DFT results

Within transition-state theory on r2SCAN+rVV10, a single Al adatom at a close-packed step of Ir(100) (remark: this method missed its lab check on barriers) is found to have a rate per path of descending the step by a hop (25 °C) of 3.5e-12 s⁻¹, a rate per path of descending the step by a hop (100 °C) of 2.7e-07 s⁻¹, a rate per path of descending the step by a hop (250 °C) of 0.11 s⁻¹ and a rate per path of descending the step by a hop (400 °C) of 130 s⁻¹.